Calculations on InAs/In0.3125Ga0.6875As0.3125Sb0.6875 on InAs(001) with HSE06+SOC yield an Ev(InAs) - Ev(In0.3125Ga0.6875As0.3125Sb0.6875) of -0.484 eV and a calculated band gap Eg of InAs of 0.300 eV.
With r2SCAN+rVV10, we obtain for the Fddd TiSi2(001)/P63/m Ba4Ta2O9(0001) interface a shortest film–substrate distance of 3.38 Å and an interfacial dipole of 0.48 eV.
With r2SCAN+rVV10 with HSE06 band edges, we obtain for monolayer phosphorene on RuO2(110) (remark: the sheet didn't stay whole; this method failed a lab check: a barrier's change between two contacts, against spectra) a Schottky barrier Φn of 0.341 eV and a Schottky barrier Φp of 1.176 eV.
Calculations on Ag(001) on wolframite-structured InTaO4(010) with r2SCAN+rVV10 yield an equilibrium interfacial distance d0 of 2.09 Å.
Calculations on monolayer ZrSSe stacked on monolayer SnSe2 with r2SCAN+rVV10 with HSE06 band edges (remark: this method failed a lab check: barrier for holes) yield an Ev(SnSe2) - Ev(ZrSSe) of -0.201 eV.
Calculations on Pnnm Ti2Se(100) on R-3m BaTiF6(10-10) with r2SCAN+rVV10 (remark: this method failed a lab check: work of separation) yield a W_sep of 0.96 J m⁻².
Calculations on Pm-3m YbIn(110) on F-43m GaP(110) with r2SCAN+rVV10 (remark: this method failed a lab check: work of separation) yield a W_sep of 1.66 J m⁻².
Calculations on the Fd-3m La2Zr2O7(110)/F-43m GaAs(110) heterojunction with r2SCAN+rVV10 with HSE06 band edges yield an Ev(La2Zr2O7) - Ev(GaAs) of -3.31 eV and an Ec(La2Zr2O7) - Ec(GaAs) of 0.93 eV.
Calculations on Pm-3m Ti3AlC(110) on Pmc21 AlInN2(100) [wurtzite (11-20)] with r2SCAN+rVV10 yield a shortest film–substrate distance of 1.92 Å and an interfacial dipole of 0.49 eV.
Calculations on the P63/mmc La(0001)/P21/m Ta2Se3(10-1) interface with r2SCAN+rVV10 yield a W_sep of 1.85 J m⁻², a shortest film–substrate distance of 2.89 Å and a V_CPD of -1.21 eV.
With r2SCAN+rVV10 with HSE06 band edges, we obtain for P42/mnm MoO2(100) on P-31m SrSb2O6(10-11) (remark: this method failed a lab check: a barrier's change between two metals on one substrate) a Schottky barrier Φn of 1.37 eV and a Schottky barrier Φp of 3.49 eV.
Calculations on a Pt2Si/InAs(100) Schottky junction with r2SCAN yield an interfacial energy of 0.92 J m⁻².
With r2SCAN+rVV10, we obtain for the R-3c Al2O3(01-12)/P42/mnm TiO2(100) interface a W_sep of 1.61 J m⁻², a shortest film–substrate distance of 1.82 Å and an interfacial dipole of -0.79 eV.
Calculations on the Cmm2 V2MoO8(010)/P63/mmc WS2(0001) heterojunction with r2SCAN+rVV10 with HSE06 band edges yield an Ev(V2MoO8) - Ev(WS2) of -1.75 eV and an Ec(V2MoO8) - Ec(WS2) of -1.31 eV.
Calculations on monolayer MoS2 stacked on monolayer WSi2N4 with r2SCAN+rVV10 with HSE06 band edges (remark: this method failed a lab check: barrier for holes) yield an Ev(WSi2N4) - Ev(MoS2) of 0.526 eV.
Calculations on TlV on an amorphous HfO2 substrate with r2SCAN with HSE06 band edges (remark: a learned potential made the glass; doubtful) yield a Schottky barrier Φp of 3.949 eV.
Calculations on Rh(001) on YAlO3(100) (orthorhombic perovskite structure) with r2SCAN+rVV10 yield an equilibrium interfacial distance d0 of 1.85 Å.
With r2SCAN+rVV10, we obtain for the Ia-3 Lu2O3(110)/Fm-3m NiSi2(110) interface (remark: this method missed its lab check) a bulk static dielectric constant of the film material along the film normal of 11.8 and an optical permittivity ε_opt of the film material (bulk crystal, along the film normal) of 3.94.
With r2SCAN+rVV10 with HSE06 band edges, we obtain for C2/c Ta2O5(100) on Pbca HfO2(011) an Ev(Ta2O5) - Ev(HfO2) of -0.12 eV and an Ec(Ta2O5) - Ec(HfO2) of -1.44 eV.
With r2SCAN+rVV10 with HSE06 band edges, we obtain for the R-3m B(10-11)/P63mc CdSe(10-10) heterojunction an Ev(B) - Ev(CdSe) of 1.36 eV and an Ec(B) - Ec(CdSe) of 1.96 eV.
With r2SCAN+rVV10, we obtain for P-3m1 SnSe2(0001) on Pm-3m KMgF3(100) a W_sep of 0.25 J m⁻², a shortest film–substrate distance of 3.16 Å and an interfacial dipole of 0.06 eV.
With HSE06, we obtain for B_Si at the graded SiO2/Si(111) interface (impurity sheet density 1.95×10¹⁴ cm⁻²) (remark: a nearly equal site gives another shift; includes band bending; an idealized interface; this method failed its lab check) a dopant-induced potential step at the SiO2/Si interface (positive when SiO2 bands rise relative to Si) of 0.46 eV.
Calculations on a PtSi/Si(110) Schottky junction, with interfacial Sc with r2SCAN yield an interfacial energy of 0.17 J m⁻².
Calculations on R-3m GeSb2Te4(0001) on Fd-3m C(111) with r2SCAN+rVV10 yield a shortest film–substrate distance of 2.48 Å.
With r2SCAN+rVV10 with HSE06 band edges, we obtain for Pm-3m NdCd(110) on P-3m1 SrZn2As2(0001) (remark: this method failed a lab check: a barrier's change between two metals on one substrate; 4f levels left out) a Schottky barrier Φn of 0.61 eV and a Schottky barrier Φp of 0.48 eV.
With r2SCAN, we obtain for amorphous HfO2 on InAs (remark: a learned potential made the glass; this method failed its lab check) an insulator density of 8.912 g/cm^3 and an optical permittivity of the dielectric of 4.128.
Calculations on monolayer PtSSe stacked on monolayer MoSe2 with HSE06 with r2SCAN's spin-orbit shift yield a calculated band gap Eg of MoSe2 of 1.795 eV and a calculated band gap Eg of PtSSe of 2.111 eV.
Calculations on Bi(0001) on orthorhombic perovskite-structured LaGaO3(100) with r2SCAN+rVV10 (remark: this method failed a lab check: a work of adhesion's change between two substrates) yield a W_sep of 0.43 J m⁻² and an interfacial work of adhesion (bounded above by 2γ of the metal) of 0.43 J m⁻².
With r2SCAN, we obtain for Ir3Zn on an amorphous HfSiO4 substrate (remark: a learned potential made the glass) an electrode work function (WF) after interface cleavage of 4.467 eV and an unrelaxed interfacial separation energy per unit area of 0.880 J m⁻².
With r2SCAN+rVV10, we obtain for Ag(111) on rock salt-structured HfC(001) a W_sep of 1.71 J m⁻², an interfacial work of adhesion (bounded above by 2γ of the metal) of 1.71 J m⁻², a Young's contact angle of 68 deg and an equilibrium interfacial distance d0 of 2.44 Å.
With r2SCAN+rVV10, we obtain for the P21/m MoTe2(001)/Pm-3m Sc3InN(111) interface a W_sep of 1.41 J m⁻², a shortest film–substrate distance of 2.83 Å and a V_CPD of 0.74 eV.
Calculations on Pm-3m VTc(111) on R-3m NiBr2(0001) with r2SCAN+rVV10 with HSE06 band edges (remark: this method failed a lab check: a barrier's change between two metals on one substrate) yield a Schottky barrier Φn of 1.05 eV and a Schottky barrier Φp of 2.23 eV.